DFT results

When Pt(MeCp)Me3 adsorbed on Ru(0001), with a quarter layer of O in hcp hollows (2×2) (coverage 0.99 per nm², intact) is calculated with rev-vdW-DF2 (remark: partly dissociated, with a bond stretched by over 18%), the shortest C-Ru bond length between adsorbate and surface is 2.21 Å.